DFT results

AuCuK2O4 (Amm2) by DFT-HSE06 → min. optical phonon freq. at Γ (imag. as negative) 82.49 1/cm
WHfO4 (Cmmm) by DFT-PBEsol → average volume per atom 11.9 A^3/atom